Simulation summary

silver plumbite (space group C2/c), -1.2% (010) biaxial strain by PBEsol => static k value 13.3
NbAlC (space group P4/nmm) by LAK => mean density of states in a window of roughly ±0.2 eV centred on E$_{F}$ 0.430 states/eV per atom
Ti$_{4}$GeC$_{2}$S (space group P-6m2), using the Hf$_{4}$GeC$_{2}$S cell parameters by r²SCAN => mean distance to the closest neighbouring atom 2.377 angstrom, Ti-site bond length averaged over the 3 nearest neighbours 2.230 angstrom
YAg4In (space group F-43m) by PBEsol (remark: doubtful: the average over energy may be far from the value at the Fermi level itself, and can even change the other way) => mean density of states in a window of roughly ±0.2 eV centred on E$_{F}$ 0.135 states/eV per atom
WCd$_{2}$MgO$_{6}$ (space group R3), at p = 10 GPa by PBEsol => calculated VBM–CBM gap 2.65 eV
B2 CuPd (space group Pm-3m) by PBEsol => mean density of states in a window of roughly ±0.2 eV centred on E$_{F}$ 1.003 states/eV per atom, average Fermi velocity 3.057 10⁵ m/s, arithmetic mean of the Voigt and Reuss shear moduli 53.20 GPa, Hill Young's modulus E$_{H}$ 145.6 GPa, second-order elastic constant C$_{11}$ 208.2 GPa, second-order elastic constant C$_{12}$ 172.2 GPa
GaIn$_{5}$As$_{6}$ (space group P31m) by PET-OMat-S (machine-learned potential) => polycrystalline P-wave velocity 3.997 km s⁻¹, v$_{t}$ (polycrystal) 2.255 km s⁻¹, Debye temperature Θ$_{D}$ from the average sound velocity 244.2 K
NbBaP$_{2}$O$_{8}$ (space group C2/m), uniaxial strain ε = +0.75% along [100] by HSE06 (remark: doubtful: a missing or small moment may come from starting with too little spin, or none) => calculated VBM–CBM gap 0.00 eV
PbCdCu2S2Se2 (space group C2), on the lattice of Cu2CdGeS2Se2 by HISS+SOC (remark: doubtful) => calculated VBM–CBM gap 0.76 eV
ZnNaRbF$_{6}$ (space group P312) by PET-MAD-S 1.6 (machine-learned potential) => compression modulus 23 GPa
Y2ScGaN4 (space group Pmmm), on the lattice of Y2ScInN4 by HSE06 => minimum optical phonon frequency ω$_{min}$ at the Γ point (imaginary modes negative) -236.8 1/cm
LiCsS (space group P-6m2) by PBEsol+D3 => electron effective mass m* 0.39 mₑ